First-principles data

Crystal  Case  Theory  Remark  Result
bare W(110) slab  reaction Ru(C6H6)(chd) → C12H13Ru* + H* (by C-H scission; Ru(C6H6)(chd) = (benzene)(1,3-cyclohexadiene)ruthenium), cell footprint 1.13 nm², gas pressure set to 10 Pa  transition-state theory on optB88-vdW//r²SCAN+rVV10  r2SCAN+rVV10 missed its lab check on sticking probabilities  log10(k_rev/s⁻¹) at 250 °C -3.6; log10 of the reactive sticking probability at 250 °C 0.0
bare Ru(0001) slab  reaction HfCp(NMe2)3 → C11H22HfN3* + H* (by C-H scission; HfCp(NMe2)3 = (cyclopentadienyl)tris(dimethylamido)hafnium) at a full inhibitor layer of 1,3-dimethylimidazol-2-ylidene (bound by IMe → C5H7N2* + ½ H2; 3.8 per nm²), less one molecule per cell,, cell footprint 1.57 nm², gas pressure set to 10 Pa  transition-state theory on r²SCAN+rVV10  not checked against measurements; a product has no bond to the surface, and might desorb; with estimated vibrations  log10(k_rev/s⁻¹) at 250 °C 8.9
amorphous MoO3 with 4.1 OH/nm² (model of the native oxide on Mo)  reaction RuO4 → RuO4 (which only trades O with the surface, and is left with no bond to it), cell footprint 1.46 nm², gas pressure set to 10 Pa  transition-state theory on optB88-vdW//r²SCAN+rVV10  r2SCAN+rVV10 missed its lab check on sticking probabilities; a product has no bond to the surface, and might desorb; an upper limit; from a constrained structure, not a true saddle; one patch of a glass that a learned potential made; with estimated vibrations  log10(k_rev/s⁻¹) at 250 °C 2.3
amorphous Al2O3 with 7.2 OH per nm²  reaction O-H* + WF6 → O-WF5* + HF at a full inhibitor layer of bis(dimethylamino)dimethylsilane (bound by SiMe2(NMe2)2 + H* → SiC4H12N* + C2H7N; 1.8 per nm²), less one molecule per cell,, 1.11 nm² cell, gas at 10 Pa  transition-state theory on HSE06-D3(BJ)//r²SCAN+rVV10  not checked against measurements; one patch of a glass that a learned potential made; other bonds change too; the slab has a lower form; with estimated vibrations  log10(k_rev/s⁻¹) at 400 °C -0.1; Arrhenius activation energy of the gaseous product's desorption step, 400 °C 0.60 eV; log10[k_des(product) (s⁻¹)] at 400 °C 11.3
a-HfO2 with an OH site density of 6.7 sites/nm²  reaction O-H* + Hf(OtBu)4 → O-Hf(OtBu)3* + tBuOH (Hf(OtBu)4 = tetrakis(tert-butoxo)hafnium) at a full inhibitor layer of aniline (bound by aniline + OH* → C6H6N* + H2O; 4.2 per nm²), less one molecule per cell,, cell footprint 1.19 nm², gas pressure set to 10 Pa  transition-state theory on HSE06-D3(BJ)//r²SCAN+rVV10  not checked against measurements; a surface atom is drawn up, over an unknown barrier; an unconfirmed saddle; one patch of a glass that a learned potential made; with estimated vibrations  log10(k_rev/s⁻¹) at 250 °C 12.9; log10 of the reactive sticking probability at 250 °C -14.9
bare Co(0001)  reaction MoCl5 → MoCl4* + Cl* at a full inhibitor layer of 3-hexyne (bound by hexyne → C6H9* + ½ H2; 3.4 per nm²), 1.47 nm² cell, gas at 10 Pa  transition-state theory on optB88-vdW//r²SCAN+rVV10  not checked against measurements; a product has no bond to the surface, and might desorb; each molecule is taken to wait as the bound ion; from a constrained structure, not a true saddle; with estimated vibrations  log10(k_rev/s⁻¹) at 400 °C 9.3
bare tetragonal W2N(001), of the β-Mo2N type  reaction RuO4 → RuO3* + O*, cell footprint 1.46 nm², gas pressure set to 10 Pa  transition-state theory on optB88-vdW//r²SCAN+rVV10  r2SCAN+rVV10 missed its lab check on sticking probabilities; a higher saddle may lie on the way; a structure isn't fully relaxed; its electronic state is in doubt; other bonds change too; the product is barely a minimum; the saddle may be that of another motion; the slab has a lower form  log10(k_rev/s⁻¹) at 250 °C 12.4
a-SiO2 with an OH site density of 4.1 sites/nm²  reaction O-H* + HfCp(NMe2)3 → O-Hf(C5H5)(NMe2)2* + HNMe2 (HfCp(NMe2)3 = (cyclopentadienyl)tris(dimethylamido)hafnium) at a full inhibitor layer of (dimethylamino)trimethylsilane (bound by SiMe3(NMe2) + H* → SiC3H9* + C2H7N; 2.8 per nm²), cell footprint 1.45 nm², gas pressure set to 10 Pa  transition-state theory on r²SCAN+rVV10  not checked against measurements; a spectator ligand has slipped on or left its metal; from a constrained structure, not a true saddle; one patch of a glass that a learned potential made; the slab has a lower form; with estimated vibrations  log10(k_rev/s⁻¹) at 250 °C 9.1
β-Si3N4(0001) with 6.0 OH/nm² and 6.0 NH/nm²  reaction O-H* + HfCpCl3 → O-Hf(C5H5)Cl2* + HCl (HfCpCl3 = trichloro(cyclopentadienyl)hafnium), cell footprint 1.50 nm², gas pressure set to 10 Pa  transition-state theory on optB88-vdW//r²SCAN+rVV10  r2SCAN+rVV10 missed its lab check on sticking probabilities; the slab has a lower form  log10(k_rev/s⁻¹) at 250 °C 11.9; log10 of the reactive sticking probability at 250 °C -3.8
hydroxylated monoclinic ZrO2(-111) with 4.5 bridging OH nm⁻²  reaction [C4H10O3P]H* + Hf(NMe2)4 → [C4H10O3P]Hf(NMe2)3* + HNMe2 (Hf(NMe2)4 = tetrakis(dimethylamido)hafnium) at a full inhibitor layer of butylphosphonic acid (bound by BuPO3H2 + OH* → PC4H10O3* + H2O; 4.5 per nm²), less one molecule per cell,, cell footprint 1.33 nm², gas pressure set to 10 Pa  transition-state theory on optB88-vdW//r²SCAN+rVV10  not checked against measurements; a chelated product may be lower; from a constrained structure, not a true saddle; the reference layer relaxed to a lower form; the top may be a constrained point on the way into the layer; with estimated vibrations  log10(k_rev/s⁻¹) at 250 °C 2.4
clean TiN(100)  reaction RuCp2 → C10H9Ru* + H* (by C-H scission, on the surface's metal atoms; RuCp2 = bis(cyclopentadienyl)ruthenium) at a full inhibitor layer of 3-hexyne (bound by hexyne → C6H9* + ½ H2; 2.8 per nm²), cell footprint 1.78 nm², gas pressure set to 10 Pa  transition-state theory on rev-vdW-DF2//r²SCAN+rVV10  not checked against measurements; a higher saddle may lie on the way; an unconfirmed saddle; with estimated vibrations  log10(k_rev/s⁻¹) at 250 °C 7.1; log10 of the reactive sticking probability at 250 °C -26.5
bare Cu(111) slab  reaction C5HF6O2* + H2 → Hhfac + H* at a full inhibitor layer of hexafluoroacetylacetone (enol) (bound by Hhfac → C5HO2F6* + ½ H2; 2.7 per nm²), cell footprint 1.48 nm², gas pressure set to 10 Pa  transition-state theory on r²SCAN+rVV10  this method missed its lab check on layers' densities and losses; a lower path may exist  log10(k_rev/s⁻¹) at 250 °C 6.1; log10 of the reactive sticking probability at 250 °C -8.3